Calculated properties

Calculations on PdFe [R-3m] with DFT-PBEsol yield a N(E) within ~0.2 eV of EF of 0.862 states/eV per atom, a mean Fermi speed of 3.838 10⁵ m/s, a spin polarization around the Fermi energy of -67.67 % and a highest spin magnetic moment among all atomic sites of 2.937 μB. As measured, PdFe (CuAuI type, P4/mmm) has an ordered moment of 2.85 μB (for Fe).
Calculations on CuAl [Pmmn] with DFT-PBE yield a N(E) within ~0.2 eV of EF of 0.255 states/eV per atom and a mean Fermi speed of 8.449 10⁵ m/s.
Calculations on AlInS3 (10-10) [R-3] (5.5 Å thick film) with DFT (LDA) yield an electron affinity of 4.95 eV.
With hybrid DFT (HSE06), we obtain for GaIn5N6 (10-10) [P31m] (10.4 Å thick film) a theoretical E_gap of 1.27 eV.
With PET-OMAD-S+D3(BJ) (machine-learned potential), we obtain for the (100) surface of GaAlSb2 [P-4m2] (15.2 Å film) a surface energy per unit area of 0.83 J m-2.
Calculations on AlCo (10-10) [P6_3/mmc] (9.3 Å thick film) with DFT-PBE (remark: doubtful: the cells may differ in a second way, such as a distortion that only some of them made, so their differences needn't come from the stated change) yield a net magnetization of 0.25 Bohr magnetons per atom.
With DFT (LDA), we obtain for MoP [P6_3/mmc] a N(E) within ~0.4 eV of EF of 0.413 states/eV per atom.
Calculations on the (010) surface of M'-YTaO4 [P2/c] (5.5 Å film) with DFT-PBE yield an ionization potential of 7.64 eV.
Calculations on a (11-20) film of AlCaSi (~10 Å thick, indexed on the ordered crystal's axes) with MS2 yield a N(E) within ~0.2 eV of EF of 0.407 states/eV per atom.
With DFT-PBEsol, we obtain for Ta5MoC6 [C2/m] a shortest nearest-neighbor distance of 2.186 angstrom.
Calculations on Hf3WS5Se3 [Pm] with PBE+D3(BJ) yield a N(E) within ~0.4 eV of EF of 0.380 states/eV per atom.
Calculations on neutral B_Al in BAlP2 [R3m] (28 atoms per supercell) with hybrid DFT (HSE06) yield a theoretical widest DOS gap near the Fermi level EF of 1.473 eV and a theoretical ε(lowest unoccupied) − ε(highest occupied) of 1.473 eV.